{"compound": "TaIr2Zn", "space_group": "I4/mmm", "system": "(112) surface", "method": "r²SCAN", "workfunction [eV]": 4.74}
{"compound": "GaCu2Sr(10-17) surface", "space_group": "No. 166", "method": "PBEsol", "workfunction [eV]": 3.23}
{"compound": "PtYAs(0001) surface", "space_group": "No. 194", "method": "r²SCAN+rVV10", "workfunction [eV]": 2.38}
{"compound": "tetragonal Ni2BaAs2(105) surface", "space_group": "No. 139", "system": "spin polarisation off", "method": "r²SCAN", "workfunction [eV]": 2.95}
{"compound": "Ta5Ge3B", "space_group": "P63/mcm", "system": "(10-10) surface", "method": "r²SCAN+rVV10", "workfunction [eV]": 4.69}
{"compound": "W3Al2GeSi3", "space_group": "C2", "system": "(201) surface", "method": "r²SCAN", "workfunction [eV]": 4.51}
{"compound": "Heusler MnRh2Ge(110) surface", "space_group": "No. 225", "method": "r²SCAN", "workfunction [eV]": 4.68}
{"compound": "SrCaZn2", "space_group": "Pmc21", "system": "(010) surface", "method": "r²SCAN", "workfunction [eV]": 2.68}
{"compound": "Sn4Ir3(201) surface", "space_group": "No. 62", "method": "r²SCAN", "workfunction [eV]": 4.45}
{"compound": "Zr2HfC2(10-1) surface", "space_group": "No. 12", "method": "r²SCAN", "workfunction [eV]": 3.39}
{"compound": "Au4Pd7Ce(120) surface", "space_group": "No. 2", "method": "RPBE", "workfunction [eV]": 4.42}
{"compound": "Tc2TaZr(110) surface", "space_group": "No. 225", "method": "r²SCAN", "workfunction [eV]": 4.36}
{"compound": "Heusler GaNbCo2(331) surface", "method": "r²SCAN+rVV10", "workfunction [eV]": 4.55}
{"compound": "DyNd3(10-10) surface", "space_group": "No. 194", "method": "r²SCAN+rVV10", "workfunction [eV]": 3.20}
{"compound": "NiSc2Si(331) surface", "space_group": "No. 225", "system": "spin polarisation off", "method": "r²SCAN+rVV10", "workfunction [eV]": 3.26}
{"compound": "magnesium(310) surface", "space_group": "No. 213", "experimental value": "Mg (P63/mmc): work function = 3.68 eV (polycrystal, photoelectric)", "method": "r²SCAN+rVV10", "workfunction [eV]": 3.76}
{"compound": "ReGe2(20-1) surface", "space_group": "No. 12", "method": "RPBE", "workfunction [eV]": 4.36}
{"compound": "GaCuPd3(151) surface", "space_group": "No. 63", "method": "r²SCAN", "workfunction [eV]": 4.82}
{"compound": "PdDy2Tb(031) surface", "space_group": "No. 62", "method": "r²SCAN", "workfunction [eV]": 3.34}
{"compound": "WTi3(10-1) surface", "space_group": "No. 11", "method": "r²SCAN", "workfunction [eV]": 3.63}
{"compound": "Hf3Ta2Ge3", "space_group": "P63/mcm", "system": "(11-22) surface", "method": "r²SCAN", "workfunction [eV]": 3.97}
{"compound": "Ti4SiN2(20-21) surface", "space_group": "No. 194", "method": "r²SCAN", "workfunction [eV]": 3.60}
{"compound": "PdAsS", "space_group": "P213", "system": "(100) surface", "method": "r²SCAN", "workfunction [eV]": 5.11}
{"compound": "Hf6ZnN3(30-1) surface", "space_group": "No. 11", "method": "r²SCAN", "workfunction [eV]": 4.02}